DFT results

Within isotropic Eliashberg theory in PBEsol, Na2AuPb (F-43m, cubic) is found to have an isotropic Eliashberg Tc of 0.3 K.
Within isotropic Eliashberg theory in PBEsol, MgHg2 (I4/mmm, tetragonal) is found to have an isotropic Eliashberg Tc of 0.3 K. Experimentally, it has a superconducting temperature of 4 K (tI6 (MoSi2)).
NbSiAs (P4/nmm) was studied in isotropic Eliashberg theory in PBEsol, where its isotropic Eliashberg Tc equals 0.0 K. As measured, it has a superconducting temperature of 8.2 K (PbFCl type).
Ac2RhTl4In4 (P4/mmm) was studied in isotropic Eliashberg theory in PBEsol, where its isotropic Eliashberg Tc equals 0.1 K.
WRe2B (Cmcm) was studied in isotropic Eliashberg theory in PBEsol, where its isotropic Eliashberg Tc equals 0.9 K.
AuBi2 (Pa-3, cubic) was studied in isotropic Eliashberg theory in PBEsol, where its isotropic Eliashberg Tc equals 1.6 K.
Within isotropic Eliashberg theory in PBEsol, ThZnGa (P-6m2, hexagonal) is found to have an isotropic Eliashberg Tc of 3.1 K.
La5DyAl2 (P21/m) was studied in isotropic Eliashberg theory in r2SCAN, where its isotropic Eliashberg Tc equals 4.5 K.
Y4SiAs2Br (I4/mmm, tetragonal) was studied in isotropic Eliashberg theory in PBEsol, where its isotropic Eliashberg Tc equals 0.0 K.
Within isotropic Eliashberg theory in r2SCAN, RuRhAs2 (P21/m) is found to have an isotropic Eliashberg Tc of 0.8 K.
SrMg (Pm-3m, cubic) was studied in isotropic Eliashberg theory in PBEsol, where its isotropic Eliashberg Tc equals 0.0 K.
TiMoB (Cmcm, orthorhombic) was studied in isotropic Eliashberg theory in PBEsol, where its isotropic Eliashberg Tc equals 0.0 K.
Within isotropic Eliashberg theory in PBEsol, Pt2ZrAl (P63/mmc, hexagonal) is found to have an isotropic Eliashberg Tc of 0.3 K.
ZrAlSi (Cmcm, orthorhombic) was studied in isotropic Eliashberg theory in r2SCAN, where its isotropic Eliashberg Tc equals 0.8 K.
Within isotropic Eliashberg theory in PBEsol, Ti4GaN2H (P3m1, trigonal) is found to have an isotropic Eliashberg Tc of 0.0 K.
Within isotropic Eliashberg theory in PBEsol, Ra4Hg (I4/m) is found to have an isotropic Eliashberg Tc of 0.6 K.
Li2As (Fm-3m, cubic) was studied in isotropic Eliashberg theory in PBEsol, where its isotropic Eliashberg Tc equals 5.0 K.
Within isotropic Eliashberg theory in PBEsol, Lu2RuHg (P4/mmm, tetragonal) is found to have an isotropic Eliashberg Tc of 0.0 K.
SrIr2GeAs (I4mm, tetragonal) was studied in isotropic Eliashberg theory in PBEsol, where its isotropic Eliashberg Tc equals 0.4 K.
Within isotropic Eliashberg theory in PBEsol, Ba4AgPbP (P4/mmm, tetragonal) is found to have an isotropic Eliashberg Tc of 0.0 K.
padmaite (BiPdSe) was studied in isotropic Eliashberg theory in PBEsol, where its isotropic Eliashberg Tc equals 0.2 K. As measured, BiPdSe (P213) has a superconducting temperature of 1 K.
ThSiI (P-3m1, trigonal) was studied in isotropic Eliashberg theory in PBEsol, where its isotropic Eliashberg Tc equals 0.0 K.
Ba2Al2GeSi (P-6m2, hexagonal) was studied in isotropic Eliashberg theory in PBEsol, where its isotropic Eliashberg Tc equals 4.1 K.
Within isotropic Eliashberg theory in PBEsol, C14 Laves phase KAu2 (P63/mmc) is found to have an isotropic Eliashberg Tc of 0.0 K.
Hf2TlC (P63/mmc) was studied in isotropic Eliashberg theory in PBEsol, where its isotropic Eliashberg Tc equals 0.0 K.
Within isotropic Eliashberg theory in PBEsol, V3Re4Si (Im-3m, cubic) is found to have an isotropic Eliashberg Tc of 0.0 K.
Hf2Nb3H (I-4m2, tetragonal) was studied in isotropic Eliashberg theory in PBEsol, where its isotropic Eliashberg Tc equals 8.5 K.
ScHfN2 (R-3m, rhombohedral) was studied in isotropic Eliashberg theory in PBEsol, where its isotropic Eliashberg Tc equals 0.8 K.
Within isotropic Eliashberg theory in r2SCAN, Th2PdC2 (I4/mmm) is found to have an isotropic Eliashberg Tc of 0.0 K.
Ti3Cd2 (I4/mmm, tetragonal) was studied in isotropic Eliashberg theory in PBEsol, where its isotropic Eliashberg Tc equals 0.1 K.
Lu3Al (Pm-3m, cubic) was studied in isotropic Eliashberg theory in PBEsol, where its isotropic Eliashberg Tc equals 0.2 K.
Within isotropic Eliashberg theory in PBEsol, rock-salt ScBi (Fm-3m, cubic) is found to have an isotropic Eliashberg Tc of 0.0 K.